Simulation summary

- adsorbed molybdenum cluster of 3 atoms on clean monoclinic HfO2(-111), most stable configuration found, no reaction with the surface: r2SCAN+rVV10 (remark: this method missed its lab check; a much lower form may have been missed; rests on an intact structure that is metastable against reacting with the surface; the flat form isn't level) binding energy per atom relative to isolated adatoms (positive = bound) 1.91 eV, detachment energy of one atom to an isolated adatom 2.76 eV
- gas-phase reaction PdCl2 → PdCl + Cl: CCSD(T)//PBE0-D3(BJ) (remark: not checked against measurements; spin-orbit coupling is treated only roughly; a large T1 diagnostic) BDE at 298 K 203.8 kJ mol⁻¹
- rearranged form of amorphous Si3N4 with NH2 and NH, then modified (added HCl: 5.2 per nm²), recoil ejection of NH4 from the surface, kick along the outward normal to the group NH4 as a whole, which has no covalent bonds to the surface and whose N lies 1.01 Å below the highest atom, 1.16 nm² cell at 0 K: r2SCAN+rVV10 on r2SCAN geometries (remark: not checked against measurements; it's an ion on the surface but leaves neutral, so this includes moving an electron; a learned potential made the glass) neutral NH4 removal energy at frozen geometry 5.55 eV
- N in place of one Si atom 3.0 Å below the Co/Si-terminated CoSi(100) surface, N relaxes off the site: rev-vdW-DF2 (remark: run without spin, though it may be magnetic) vertical offset of N above the highest atoms of the clean substrate -1.93 Å, N displacement from the ideal lattice site 1.40 Å, N–Co nearest-neighbour distance 1.81 Å, N–Si nearest-neighbour distance 1.83 Å, net Bader charge of N -1.30 e, maximum displacement of the host atoms 0.38 Å
- AlHf2 in I4/mcm, No. 140, r2SCAN lattice parameters and atomic positions: LAK specific Sharvin conductance, (001) plane 0.704 ×10¹⁵ S/m², specific Sharvin conductance, (100) plane 0.431 ×10¹⁵ S/m², specific Sharvin conductance, (110) plane 0.422 ×10¹⁵ S/m², specific Sharvin conductance, (101) plane 0.643 ×10¹⁵ S/m², specific Sharvin conductance, (111) plane 0.597 ×10¹⁵ S/m²
- SF6 adsorbed on bare anatase TiO2(101), coverage 0.86 per nm², intact: r2SCAN+rVV10 net charge of the adsorbed species by Bader partitioning -0.01 e, adsorption-induced vacuum level shift -0.28 eV
- alpha-quartz SiO2 in P3221, Nb on Si's site, net spin 2 μB at charge -1 and 1 μB at charge -2: DFT-r2SCAN (remark: a lower electronic state was found; such values missed their lab check) ΔE_rel at q = -1, initial geometry q = -2 3.27 eV
- SiHCl + Br⁺ + 2e⁻ channel in the electron ionization of gas-phase SiHClBr: r2SCAN-D4//ωB97X-D3(BJ) (remark: not checked against measurements) thermodynamic threshold energy at 0 K 14.84 eV
- CH3CH(CH3)CH3 adsorbed on the Al/Sc termination of Al3Sc(111): detailed balance with unit sticking on optB88-vdW//rev-vdW-DF2 (remark: the same calculation in rev-vdW-DF2 missed its lab check on binding energies) common logarithm of the desorption rate coefficient k_des in s⁻¹ at 200 °C 10.1, common logarithm of the desorption rate coefficient k_des in s⁻¹ at 300 °C 10.9, common logarithm of the desorption rate coefficient k_des in s⁻¹ at 400 °C 11.5
- baddeleyite (zirconium(IV) oxide), Re(Zr), M_tot = 2 μ_B at q = -1, M_tot = 1 μ_B at q = -2, metastable state at q = -1: DFT-r2SCAN (remark: one charge is never the lowest (negative U); the spin is unsure; such values missed their lab check) ΔE_rel at q = -1, initial geometry q = -2 0.87 eV, HR factor, q = -1, starting at the q = -2 geometry 30, effective vibrational energy ħΩ of the charge -1 state along the -1/-2 configuration coordinate 22 meV, effective vibrational energy ħΩ of the charge -2 state along the -1/-2 configuration coordinate 23 meV
- the gas-phase reaction CH3C(CH3)O → CH3CO + CH3: a collision-limit estimate on PBE0-D3(BJ) with Lindemann falloff (remark: not checked against measurements) log10 of the upper-bound rate coefficient in s⁻¹ (300 °C, 100 Pa N2 buffer gas) -12.8
- clean TiN(100), bis(cyclopentadienyl)dihydridomolybdenum adsorbed on a full inhibitor layer of butanethiol (bound by BuSH → C4H9S* + ½ H2; 5.6 per nm²), 1.78 nm² slab cell, gas phase at 10 Pa: transition-state theory on optB88-vdW//r2SCAN+rVV10 (remark: not checked against measurements; the reference layer relaxed to a lower form; with estimated vibrations) log10(θ) at adsorption-desorption equilibrium for the intact molecule, 250 °C, reactions ignored -8.8
- gas-phase reaction Mo(NtBu)2(NMe2)2 → Mo(NtBu)2H(NMe2) + MeN=CH2: PBE0-D3(BJ) magnitude of the imaginary frequency at the transition state 226 1/cm, length of the C-H bond being cleaved at the first-order saddle point 1.799 Å, length of the Mo-N bond being cleaved at the first-order saddle point 2.424 Å, TS Mo-H bond distance (bond being made) 1.792 Å
- gas-phase dissociation In(NHMe)3 → In(NHMe)2 + NHMe: r2SCAN-D4//ωB97X-D3(BJ) (remark: not checked against measurements) energy required to break the bond at T = 0 K 2.29 eV
- α-germanium, interstitial Ni diffusion, path: the lowest for long-range travel, charge 0: DFT-PBEsol (remark: an unconfirmed saddle; the same calculation in r2SCAN missed its lab check) lowest eigenvalue of the saddle-point elastic dipole tensor relative to the orientation-averaged ground state (positive for lattice expansion) -2.8 eV, ΔP2 (ΔP1 ≤ ΔP2 ≤ ΔP3), principal values of the saddle-point elastic dipole minus the orientation-averaged ground-state dipole, positive = expansive -2.7 eV, highest principal value of the activation elastic dipole tensor (saddle point minus orientation-averaged ground state, positive for expansion) 1.2 eV
- a-In–Ga–Zn–O with cation ratio In:Ga:Zn = 1:3:2, O atom (bonded to 1 In and 2 Ga at 1.85 to 2.14 Å) (the lower in coupling of 2 such), non-defective cell, melt-quench realization 7: DFT-r2SCAN (remark: such values missed their lab check; a learned potential made the glass) ¹⁷O quadrupole coupling constant (C_Q) 3.56 MHz, quadrupole asymmetry parameter η 0.54
- bare Ru(0001), ordered monolayer of the phosphonic acid C4H11O3P (R-PO(OH)2 → RPO3H* + ½ H2, R = butyl), 3.97 molecules per nm², 1 per cell: rev-vdW-DF2 (remark: this kind of calculation missed its lab check) height of the monolayer's topmost atom above that of the uncoated surface, excluding hydrogen atoms 6.7 Å
- Si(111):H with one H per top Si, etch step H(g) → H (on the site's own Si), with the surface's Si-Si (the named bond) parted, which frees SiH2(OH)2 (the first reaction of H• near the Si-Si back bond of (*Si)SiH(OH)2), in-plane supercell area: 1.15 nm2: r2SCAN+rVV10 (remark: not checked against measurements; its electronic state is in doubt) reaction energy relative to the separated reactants -1.29 eV
- ferroelectric lithium metatantalate, Na(i): DFT-r2SCAN (remark: a lower state may be missing; the guest may have taken a host atom's site) number of unpaired electrons in the +1 charge state 0.0
- *CHNH → *CNH + *H over Ir(111): r2SCAN+rVV10//rev-vdW-DF2 (remark: the same calculation in rev-vdW-DF2 missed its lab check) ETS − EIS, with the adsorbed reactant as initial state 0.87 eV
- AlF adsorbed on Al/Co-terminated CoAl(110): rev-vdW-DF2 (remark: this method missed its lab check) adsorbate binding energy (negative = attractive) -2.83 eV, energy of formation from Al(s), HF(g) and H2(g) -2.78 eV
- aqueous-phase reaction CeF3(H2O)3 → CeF3(OH)⁻ + 2 H2O + H⁺: LC-ωPBE-D3(BJ)/SMD//B3LYP-D4 with no outer waters and a literature proton hydration energy (remark: the same calculation in ωB97M-V/SMD missed its lab check; the method's mean absolute error on like measurements is 4.1 log units) acidity constant pK_a at 25 °C 14.0
- gallium(III) antimonide (GaSb) in F-43m, No. 216, γ-line for a rigid shift of 1/2[1-10] on the (111) plane, shuffle set, n = 2×10²⁰ cm⁻³: LDA on r2SCAN geometries (remark: not checked against measurements) unstable stacking fault energy γ_usf with in-plane relaxation also allowed 788 mJ/m²
- second transition state for NH3-assisted hydrolysis of the Si–O bond in the SiO2 cluster model Si(OH)3-OSi(OH)3 in aqueous solution, 3 further explicit waters, etchant at 1 mol/L, associative path; at this point: Si-O breaks: B3LYP-D4/C-PCM Si-O bond distance (bond to the leaving group) 2.301 Å, abs(ν_imag) 179 1/cm
- dissociation of SF5Cl⁻ into SF4Cl⁻ and F in the gas phase: ωB97M-V//ωB97X-D3(BJ) (remark: not checked against measurements) dissociation energy D_0 2.20 eV
- gaseous Si(OMe)3(OCH2CF3), name: trimethoxy(2,2,2-trifluoroethoxy)silane: PBE0-D3(BJ)//ωB97X-D3(BJ) (remark: not checked against measurements) vertical IE 10.13 eV, adiabatic ionization potential 9.50 eV
- (001) surface of SnF4, reaction Sn(hfac)2* + 2 F* → Sn vacancy + SnF2(hfac)2(g) at a top Sn atom (originally bonded to 6 F), in-plane supercell area: 1.65 nm2: rev-vdW-DF2//r2SCAN+rVV10 (remark: not checked against measurements) etch product desorption energy 2.55 eV
- aqueous reaction of the HF2⁻ ion with BF2-OSi(OH)3 (a model cluster for borosilicate glass) that breaks the B–O bond, associative pathway, 3 additional explicit waters, etchant concentration 1 mol/L: B3LYP-D4/C-PCM (remark: this method missed its lab check; rough, as its top isn't a saddle; a lower path may exist) ΔG(lower → upper point) at T = 25 °C using the barrier-determining pair from ωB97M-V 113.0 kJ mol⁻¹
- amorphous InGaZnO4 (cooled at 270 K/ps), Zn atom (bonded to 3 O; to 4 O without the defect; 2.52 Å from the defect) at an O vacancy holding one H (charge -1; as H on metal; the missing O was bonded to 1 In, 1 Ga and 2 Zn; nearest metals Ga at 1.9 Å, Zn at 2.4 Å, Zn at 2.5 Å, In at 2.9 Å and Ga at 3.4 Å): DFT-r2SCAN (remark: such values missed their lab check; a learned potential made the glass; it may ionize in a larger cell; metals trap two of the electrons, and in HSE06 such forms are almost never as stable as charge +1) C_Q(⁶⁷Zn) 49.3 MHz, quadrupole asymmetry parameter η 0.73
- amorphous ternary oxide containing gallium and zinc in a mole ratio of 1 to 1, O atom (bonded to 2 Ga and 2 Zn at 1.86 to 2.32 Å), non-defective cell, melt-quench realization 2: HSE06 on r2SCAN geometries (remark: such values missed their lab check; a learned potential made the glass; the sign means little, as η is near 1) ¹⁷O quadrupole coupling constant (C_Q) -3.49 MHz
- reaction NH* + O* → OH* + N* on N-terminated ε-TaN(10-11): optB88-vdW//rev-vdW-DF2 (remark: the same calculation in rev-vdW-DF2 missed its lab check; a much lower path may exist) Ea relative to separately adsorbed reactants 2.18 eV
- O vacancy with added Cl near the amorphous Al2O3/amorphous InGaZnO4 interface, 1.2 Å from interface 1 on the amorphous Al2O3 side: DFT-r2SCAN (remark: one site in one model; shallow levels aren't counted; includes a wider rearrangement of the stack) stable charge state q for any EF in the a-InGaZnO4 gap 1 e